At the DFT (r2SCAN) level, monoclinic Ag4Pb2SiGeS8 (space group C2) (remark: doubtful: it includes the strain energy of another functional's geometry) shows an energy of mixing from Ag2PbGeS4 and Ag2PbSiS4 in the Aem2 structure of -0.284 meV/atom.